Compound; System; Theory; Remark; Result
gaseous Fe(allyl)2; name: bis(allyl)iron; ωB97M-V//ωB97X-D3(BJ); not checked against measurements; "IP_vert 7.07 eV; IP_ad (cation rearranges during geometry optimization) 6.28 eV"
gaseous InHF2; name: difluorohydridoindium; r2SCAN-D4//ωB97X-D3(BJ); not checked against measurements; "IP_vert 12.03 eV; IP_ad (cation rearranges during geometry optimization) 8.86 eV; EA_v 0.37 eV; adiabatic EA 1.61 eV; anion VDE 2.59 eV"
gaseous SiMe4; name: tetramethylsilane; PBE0-D3(BJ)//ωB97X-D3(BJ); not checked against measurements; "IP_vert 10.12 eV; adiabatic ionisation energy 9.18 eV"
gaseous WSF2; name: difluorosulfidotungsten; CCSD(T)//ωB97X-D3(BJ); not checked against measurements; "IP_vert 8.84 eV; adiabatic ionisation energy 8.79 eV; EA_v 1.27 eV; adiabatic EA 1.66 eV; anion VDE 2.13 eV"